Computed values

DFT-PBEsol run on tetragonal Al₂GaN₃ in I4̄m2, no. 119, -4.5% strain along [001], no Poisson relaxation finished: energy relative to the unstrained structure = 19.29 meV atom⁻¹, applied uniaxial stress (σ > 0 for tension) = -12.69 GPa
SevenNet-0 (machine-learned potential) run on orthorhombic NiGe in Pnma, +3% uniaxial strain along [010], other dimensions held finished: energy relative to the unstrained structure = 6.120 meV atom⁻¹, applied uniaxial stress (σ > 0 for tension) = 4.723 GPa
GFN1-xTB (tight binding) run on alpha-gallium nitride, +3% biaxial strain in (101̄0), no Poisson relaxation finished: energy relative to the unstrained structure = 15.92 meV atom⁻¹, mean in-plane normal stress in the tension-positive convention = 6.101 GPa
PET-OMAD-S (machine-learned potential) run on γ-molybdenum monocarbide, (0001)-plane biaxial strain: -2% finished: energy relative to the unstrained structure = 16.83 meV atom⁻¹, mean in-plane normal stress in the tension-positive convention = -13.72 GPa
PBE0 run on trigonal Hg₃SSe₂ in P3m1, no. 156, ε_[112̄0] = -0.8%, uniaxial finished: energy relative to the unstrained structure = 0.366 meV atom⁻¹, applied uniaxial stress (σ > 0 for tension) = -0.490 GPa
DFT-PBEsol run on SnSi2 in I41/amd, -2.25% biaxial strain in the (001) plane, other dimensions held finished: energy relative to the unstrained structure = 13.22 meV atom⁻¹, mean in-plane normal stress in the tension-positive convention = -4.042 GPa
DFT-r2SCAN run on trigonal Mg₄Hg₂SeTe₅ in P3m1, no. 156, +1.6% strain along [112̄0], no Poisson relaxation finished: energy relative to the unstrained structure = 1.512 meV atom⁻¹, applied uniaxial stress (σ > 0 for tension) = 0.894 GPa
EAM (force field) run on L10 AuCu in P4/mmm, +1% uniaxial strain along [100] finished: energy relative to the unstrained structure = 0.579 meV atom⁻¹, applied uniaxial stress (σ > 0 for tension) = 1.296 GPa
DFT-PBEsol run on rhombohedral barium hexafluoronickelate(IV) in R3̄m, no. 166, ε_[11̄00] = +1%, uniaxial finished: energy relative to the unstrained structure = 0.236 meV atom⁻¹, applied uniaxial stress (σ > 0 for tension) = 0.543 GPa
rigid-ion Morse (force field) run on scheelite-type zirconium germanate, +1.6% biaxial strain in (100), no Poisson relaxation finished: energy relative to the unstrained structure = 8.869 meV atom⁻¹, mean in-plane normal stress in the tension-positive convention = 7.984 GPa
DFT-r2SCAN run on zinc-blende aluminum nitride, +2% biaxial strain in (001), no Poisson relaxation finished: energy relative to the unstrained structure = 11.33 meV atom⁻¹, mean in-plane normal stress in the tension-positive convention = 8.751 GPa
DFT-r2SCAN run on LiF in Fm-3m, +1.6% biaxial strain in the (110) plane, other dimensions held finished: energy relative to the unstrained structure = 1.800 meV atom⁻¹, mean in-plane normal stress in the tension-positive convention = 3.133 GPa
DFT-r2SCAN run on tetragonal germanium diselenide in I4̄2d, no. 122, (110)-plane biaxial strain: -3% finished: energy relative to the unstrained structure = 6.331 meV atom⁻¹, mean in-plane normal stress in the tension-positive convention = -1.211 GPa
DFT-r2SCAN run on isokite (MgCaPO₄F), +2.25% shear, axes [100] and [010] finished: energy relative to the unstrained structure = 0.755 meV atom⁻¹, τ = 1.013 GPa
DFT-PBEsol run on chalcopyrite zinc silicon nitride, (110)-plane biaxial strain: +1% finished: energy relative to the unstrained structure = 2.761 meV atom⁻¹, mean in-plane normal stress in the tension-positive convention = 4.290 GPa
DFT-r2SCAN run on rhombohedral BeK₂Rb₂AsP in R3m, no. 160, ε_[112̄0] = -2%, uniaxial finished: energy relative to the unstrained structure = 1.096 meV atom⁻¹, applied uniaxial stress (σ > 0 for tension) = -0.499 GPa
GFN1-xTB (tight binding) run on In2GaN3 in P-3m1, +1% biaxial strain in the (0001) plane finished: energy relative to the unstrained structure = 1.667 meV atom⁻¹, mean in-plane normal stress in the tension-positive convention = 1.962 GPa
GFN1-xTB (tight binding) run on monoclinic Ge₇Si in Cm, no. 8, +2.25% shear, axes [100] and [010] finished: energy relative to the unstrained structure = 1.147 meV atom⁻¹, τ = 0.678 GPa
GFN1-xTB (tight binding) run on cubic GeSi₇ in P4̄3m, no. 215, ε_[111] = +1.2%, uniaxial finished: energy relative to the unstrained structure = 1.336 meV atom⁻¹, applied uniaxial stress (σ > 0 for tension) = 1.597 GPa
DFT-PBEsol run on tetragonal NbZrSe₄ in I4̄m2, no. 119, ε_[001] = -1%, uniaxial finished: energy relative to the unstrained structure = 0.485 meV atom⁻¹, applied uniaxial stress (σ > 0 for tension) = -0.740 GPa
DFT-r2SCAN run on monoclinic Sc₂SiGeO₇ in Cm, no. 8, (001)-plane biaxial strain: -0.75% finished: energy relative to the unstrained structure = 0.861 meV atom⁻¹, mean in-plane normal stress in the tension-positive convention = -1.528 GPa
DFT-PBEsol run on monoclinic Ac₂Cs₂SeS₃ in Pm, no. 6, ε_[100] = -0.8%, uniaxial finished: energy relative to the unstrained structure = 0.351 meV atom⁻¹, applied uniaxial stress (σ > 0 for tension) = -0.404 GPa
DFT-PBEsol run on Na2LaBiTeS3 in Pm, -0.5% uniaxial strain along [001] finished: energy relative to the unstrained structure = 0.111 meV atom⁻¹, applied uniaxial stress (σ > 0 for tension) = -0.270 GPa
DFT-PBEsol run on monoclinic Be₂RbF₅ in C2, no. 5, +1.5% shear, axes [010] and [100] finished: energy relative to the unstrained structure = 0.192 meV atom⁻¹, τ = 0.284 GPa
rMS-RPBEl run on orthorhombic GaRhS in Pmn2₁, no. 31, +2% strain along [010], no Poisson relaxation finished: energy relative to the unstrained structure = 4.148 meV atom⁻¹, applied uniaxial stress (σ > 0 for tension) = 4.230 GPa
DFT-r2SCAN run on tetragonal GaIn₃Sc₄Sr₄ in I4mm, no. 107, ε_[110] = +2%, uniaxial finished: energy relative to the unstrained structure = 2.410 meV atom⁻¹, applied uniaxial stress (σ > 0 for tension) = 1.264 GPa
SG4 run on orthorhombic AlGaAsSb in Pmm2, no. 25, (001)-plane biaxial strain: -1.6% finished: energy relative to the unstrained structure = 4.062 meV atom⁻¹, mean in-plane normal stress in the tension-positive convention = -1.571 GPa
DFT-r2SCAN run on tetragonal AuLiCs₂F₆ in I4/mmm, no. 139, +4.5% shear, axes [110] and [001] finished: energy relative to the unstrained structure = 1.931 meV atom⁻¹, τ = 0.789 GPa
DFT-PBEsol run on brownmillerite Sr2In2O5 in Ima2, -0.8% uniaxial strain along [100] finished: energy relative to the unstrained structure = 0.317 meV atom⁻¹, applied uniaxial stress (σ > 0 for tension) = -0.821 GPa
DFT (LDA) run on open-framework silicon (Si24), +1% biaxial strain in (010), no Poisson relaxation finished: energy relative to the unstrained structure = 2.500 meV atom⁻¹, mean in-plane normal stress in the tension-positive convention = 1.856 GPa
DFT (LDA) run on γ-magnesium orthogermanate, (001)-plane biaxial strain: -1% finished: energy relative to the unstrained structure = 2.020 meV atom⁻¹, mean in-plane normal stress in the tension-positive convention = -3.292 GPa
OFR2 run on tetragonal Nb₂HfN in P4/nmm, no. 129, (001)-plane biaxial strain: +1% finished: energy relative to the unstrained structure = 2.454 meV atom⁻¹, mean in-plane normal stress in the tension-positive convention = 2.909 GPa